The Al-Al pair (Al_Si–Al_Si) in Si2N2O (Cmc21, No. 36) (charge 0, spin 1, about C1 symmetry, nucleus: Al with 1 O at 1.68 Å and 3 N at 1.79 to 1.89 Å, part of the defect, 1.86 Å from the atom with the most spin) was studied in PBEsol on HSE06 geometries (remark: the isotropic part lacks core polarization), where its isotropic hyperfine parameter a for ²⁷Al equals -17.1 MHz and its ²⁷Al anisotropic hyperfine constant b (A∥ = a + 2b) equals -0.28 MHz.
the wet-etch step in which acid hydrolysis with H3O⁺(aq) breaks the B-O bond of B(OH)2-OSi(OH)3 (model cluster for borosilicate glass) (explicit solvation by 2 further H2O, 1 mol dm⁻³ etchant, by an associative mechanism) was studied in PBE0-D3(BJ)/SMD//B3LYP-D4 (remark: this method missed its lab check; probably too high, as the hydronium must stay beside the bond), where its ΔG of the reactant complex vs. separated reactants (25 °C) equals 15.9 kJ/mol, its first transition-state free energy referenced to the reactants at infinite separation (boron–oxygen bond formation, 25 °C) equals 53.2 kJ/mol, its ΔG for forming the first intermediate, an adduct, from the separate reactants at 25 °C equals 43.9 kJ/mol, its free energy of intermediate 2 (an adduct) with respect to the isolated reactants at 25 °C equals 62.0 kJ/mol, its G(TS3, B-O breaking + H transfer) − G(separated reactants) at 25 °C equals 62.5 kJ/mol and its G_rel of the product complex (25 °C, reference: infinitely separated reactants) equals 26.7 kJ/mol.
An ordered monolayer of the carboxylic acid C13H23F3O2 (R-COOH → RCOO* + ½ H2, R = 12,12,12-trifluorododecyl) on pristine NiAl(110) (surface density 2.89 molecules per nm², 1 in each cell) was studied in rev-vdW-DF2 (remark: this kind of calculation missed its lab check), where its monolayer thickness d between the uppermost atoms of the uncoated substrate and of the molecules, neglecting H equals 12.3 Å.
Within HISS, amorphous Ga-Zn-O (Ga:Zn = 2:1) containing one interstitial H2 molecule (remark: a learned potential made the glass; not checked against measurements) is found to have a spread (1σ) over sites adjacent to voids in the lowest barrier for an elementary H2 diffusion step at charge 0 of 0.41 eV.
The recoil ejection of HfF2 from the surface of reconstructed bare monoclinic HfO2(001) with O then replaced by 2 F at 2.8 per nm² (outward-normal kick to the whole HfF2 group incl. shared ligands, 4 Hf-O and 2 F-Hf bonds to the surface, Hf 1.21 Å below the highest atom, 1.06 nm² cell, 0 K, one trajectory, 21.6 eV recoil, departing fragment = kicked atoms plus ligands that stayed on them, minus any that broke away) was studied in r²SCAN molecular dynamics, where its sphere-projected magnetic moment of the leaving fragment at 13.4 fs equals 0.00 Bohr magnetons, its sphere-projected magnetic moment of the leaving fragment at 24.27 fs equals 0.00 Bohr magnetons, its sphere-projected magnetic moment of the leaving fragment at 38.31 fs equals 0.00 Bohr magnetons, its sphere-projected magnetic moment of the leaving fragment at 55.64 fs equals 0.00 Bohr magnetons, its sphere-projected magnetic moment of the leaving fragment at 73.23 fs equals 0.00 Bohr magnetons and its sphere-projected magnetic moment of the leaving fragment at 92.89 fs equals 0.00 Bohr magnetons.
Within HSE06 ΔSCF on r²SCAN+rVV10 geometries, an N atom (in C2H6N; bonded to 2 C, and to Si of the surface) of reacted Hf(NMe2)4 (split into C6H17HfN3 (on N and Si), H (on N) and C2H6N (on Si)) on bare β-Si3N4 (10-10) surface (at a coverage of 0.76/nm²) (remark: its lab check passed, but had no case like this; other products may be lower) is found to have an EB(N 1s) (adsorbate-free surface E_vac = 0, calibrated to one experimental line) of 404.73 eV and an EB(N 1s) − EB(substrate N 1s) of 1.14 eV.
Within DD-r²SCAN, the vacancy-In pair (v_O–In_Zn) in zincite (ZnO) (spin magnetic moments of 0 and 1 μB in charge states +3 and +2, respectively, metastable in charge state +2) (remark: one charge is never the lowest (negative U); the pair isn't bound at some charges) is found to have a (3+/2+) level relative to the valence band maximum of 1.42 eV and a (3+/2+) level's depth below the conduction band minimum of 1.93 eV.
Be on Al's site next to C on N's site in wurtzite AlN (P63mc) (charge -1, spin 1/2, about C3v symmetry, nucleus: Be with 3 N at 1.77 Å, part of the defect, 2.2 Å from the atom with the most spin) was studied in DFT-HSE06, where its p-projected spin magnetization within the atom's PAW sphere equals 0.033 electrons.
Within DFT-r2SCAN, a V_N–O pair near the Si3N4/Al0.25Ga0.75N heterointerface on the polar faces (3.9 Å into Al0.25Ga0.75N from its metal-face (0001) plane, which forms interface 1 with Si3N4) (remark: one site in one model; not checked against measurements) is found to have a passivation reaction energy relative to O2 molecules, with the Fermi level at Al0.25Ga0.75N midgap (negative if exothermic) of -5.31 eV and a passivation reaction energy (negative if exothermic) from H2O, releasing H2 (Fermi level at mid-gap of Al0.25Ga0.75N) of -2.82 eV.
C at the Si position in NbSi2 (P6222, No. 180) was studied in RPBE (remark: not checked against measurements), where its formation energy above that of the most favorable C site, at the Si-rich extreme where the formation energy of a native defect falls to zero equals 2.27 eV.
the reaction Si2Cl6* → 2 SiCl3* on Si-terminated CoSi2(111) precovered with 3.6 CO per nm² (1.12 nm² cell) was studied in RPBE//rev-vdW-DF2 (remark: only an estimate, as no saddle converged; the reactant is unbound in this method, so this means little), where its activation energy from the adsorbed reactant equals 2.20 eV.
An O atom (bonded to 1 In, 1 Ga and 1 Zn; to 2 In and 1 Ga without the defect; 4.00 Å from the defect) at an O vacancy with one H 3.6 Å away (charge -1; as H on metal; the missing O was bonded to 2 In, 1 Ga and 1 Zn; the metals nearest to the vacant site are Zn at 1.8 Å, In at 1.8 Å, Zn at 2.5 Å, In at 2.7 Å and In at 3.5 Å) in amorphous In-Ga-Zn oxide (In:Ga:Zn = 4:1:1) was studied in DFT-r2SCAN (remark: not checked against measurements; a learned potential made the glass; it may ionize in a larger cell; metals trap two of the electrons, and in HSE06 such forms are almost never as stable as charge +1; without the cell's charged background, about 0.2 eV higher per unit of positive charge; with the core hole its sign may differ), where its initial-state O 1s core-level binding energy shift relative to the O average in the defect-free film equals 0.07 eV and its O 1s binding energy shift in the initial-state approximation, relative to the same atom without the defect equals -0.11 eV.
The removal of one surface atom as CF(g) on diamond(100)-(2×1), with one H on each dimer atom, after replacing 11.9 H per nm² by F (surface unit cell of 1.01 nm²) was studied in HSE06//r²SCAN+rVV10 (remark: not checked against measurements; an upper bound), where its energy required for removal at the least strongly held site found, any ligands being taken from the surface equals 9.02 eV.
Within binary-encounter-Bethe (BEB) theory on G0W0 levels//ωB97X-D3(BJ), gaseous GaMe(hfac) (name: (hexafluoroacetylacetonato)(methyl)gallium) (remark: not checked against measurements) is found to have a 8 eV total electron ionisation (EI) cross-section of 0.0615 Å², a 10 eV total electron ionisation (EI) cross-section of 0.257 Å², a 12 eV total electron ionisation (EI) cross-section of 0.605 Å², a 15 eV total electron ionisation (EI) cross-section of 1.58 Å², a 20 eV total electron ionisation (EI) cross-section of 5.29 Å² and a 30 eV total electron ionisation (EI) cross-section of 12.6 Å².
Within ωB97M-V/C-PCM//B3LYP-D4, Ge–Si scission in SiGe by F⁻(aq) with NH4⁺(aq) (cluster model: GeH3-SiH3) (direct mechanism without adduct formation, not the lowest-energy route found, 3 extra explicit waters, 1 mol L⁻¹ pre-associated etchant) (remark: this method missed its lab check; rough, as a constrained structure stands in for a saddle; ωB97M-V's barriers for Ge and SiGe are far above those from measured etch rates) is found to have a largest free energy barrier at 25 °C measured from the reactants or any preceding minimum of 176.1 kJ/mol.
a Si dangling bond bonded to two O atoms and one Si atom near the interface between SiO2 and Si(110) (1.4 Å into the amorphous SiO2 from interface 1, total charge 0, reaction: Si• + NH3 → Si-NH2 + H) was studied in r²SCAN+rVV10 + transition-state theory with a kT/h prefactor (remark: one path at one site in one model; the bonds that change differ from those named; the released atom ends up bonded, not free; only one step of a longer route, starting from an intermediate; not checked against measurements), where its log10 kr (s⁻¹, ZPE-corrected, T = 125 °C) equals 6.5 and its log10 kr (s⁻¹, ZPE-corrected, T = 400 °C) equals 9.3.
Within a mean-field microkinetic model on r²SCAN+rVV10//rev-vdW-DF2 (worse than guessing on published processes), thermal ALD of Rh on Rh(100) from [RhCl(CO)2]2, then H2 (doses: 10 Pa for 2 s then 100 Pa for 10 s, with 5 s purges) (remark: this model missed its lab check; the model has no sink for the precursor's carbon, so any that stays limits growth) is found to have a lowest deposition temperature within the ALD window, scanned from 50 to 400 °C of 75 °C.
An In atom (bonded to 6 O; 3.57 Å from the defect) at an O vacancy with one H 3.3 Å away (charge -1; as H on metal; the missing O was bonded to 2 Ga and 1 Zn; the metals nearest to the vacant site are Ga at 1.6 Å, In at 2.0 Å, Ga at 2.2 Å, Zn at 3.3 Å and In at 3.7 Å) in amorphous multicomponent oxide with In, Ga and Zn cations in a mole ratio of 10:1:1 was studied in DFT-r2SCAN (remark: such values missed their lab check, which had only other elements; a learned potential made the glass; it may ionize in a larger cell; metals trap two of the electrons, and in HSE06 such forms are almost never as stable as charge +1; includes a lasting rearrangement of the glass), where its ¹¹⁵In quadrupole coupling C_Q (eQV_zz/h) equals 146 MHz and its electric field gradient asymmetry parameter equals 0.56.
Within rev-vdW-DF2, SiCl adsorbed on Ni-terminated δ-Ni2Si(100) (axes b < a < c) precovered with 3.8 SiCl per nm² (1.05 nm² surface supercell) is found to have an adsorbate net charge from Bader charge analysis of 0.34 e, an adsorption-induced work function change of 0.03 eV and a maximum harmonic vibrational wavenumber of the adsorbate of 512 cm^-1.
Within optB88-vdW//rev-vdW-DF2, SiF3I* dissociation to SiF2I* + F* over Si-terminated HfSi(210) (lattice constants b < c < a) (remark: not checked against measurements) is found to have an energy of reaction with all species adsorbed separately of -1.52 eV.
the second intermediate along the pathway by which H3PO4 breaks the Si–O bond of Si(OSiH3)F2-OSiH3 (a cluster representing SiO2) in water (3 further explicit waters, etchant at 1 mol/L, associative path; at this point: adduct) was studied in ωB97M-V/SMD//B3LYP-D4, where its Wiberg bond index of the Si–O bond to the leaving group equals 0.70 and its IAO atomic charge on the departing O atom equals -1.01 e.
N on O's site next to Sn on Si's site in alpha-quartz SiO2 (P3221) (in its lowest form at each charge) was studied in DFT-HSE06 (remark: its two charges lie on unlike sites or axes; not checked against measurements), where its acceptor ionization energy (0/-) equals 3.61 eV, its pressure coefficient of the energy separation from the VBM up to the (0/-1) level equals 12 meV/GPa and its pressure dependence of the (0/-1) level depth below EC, d(EC − ET)/dP equals 93 meV/GPa.
Al on Sn's site next to N on O's site in rutile SnO2 (P42/mnm) (charge -1, spin 1/2, about C2v symmetry, nucleus: Sn with 5 O at 2.07 to 2.09 Å and 1 N at 2.11 Å, 2.11 Å from the atom with the most spin, mean of 2 alike) was studied in DFT-HSE06 (remark: the isotropic part lacks core polarization), where its smallest-magnitude ¹¹⁹Sn A-tensor principal component equals 458 MHz, its A(¹¹⁹Sn) principal value (middle in magnitude) equals 464 MHz and its largest-magnitude ¹¹⁹Sn A-tensor principal component equals 495 MHz.
Ag at the Ga position in CuAu-type InGaAs2 (0 charge state, (001) monolayer superlattice of In and Ga planes approximating the largely random alloy) was studied in DFT-r2SCAN (remark: such values missed their lab check, which had only other elements; the ground state's spin is unsure; one k-point can split like atoms by about 0.3 eV), where its mean In 3d BE shift vs. defect-free bulk in the initial-state approximation (2 atoms 4.1 Å from the defect centre, lower-valued of 2 groups at this distance) equals -0.08 eV, its mean In 3d BE shift vs. defect-free bulk in the initial-state approximation (4 atoms 4.1 Å from the defect centre, higher-valued of 2 groups at this distance) equals -0.01 eV, its In 3d binding-energy shift from the defect-free crystal in the initial-state approximation (average of 2 atoms 4.2 Å from the defect center) equals -0.09 eV, its initial-state shift in Ga 2p core-electron binding energy (ΔCEBE) from its perfect-crystal value, for a single atom 4.2 Å from the defect center equals -0.19 eV and its Ga 2p binding-energy shift from the defect-free crystal in the initial-state approximation (average of 3 atoms 4.3 Å from the defect center) equals -0.24 eV.